Simulation summary

| Formula | Symmetry | Theory | D(E) averaged from about 0.2 eV below to about 0.2 eV above E$_{F}$ [states/eV per atom] |
|---|---|---|---|
| V$_{2}$Se | P4/nmm, no. 129 | vdW-DF3-opt1 | 0.847 |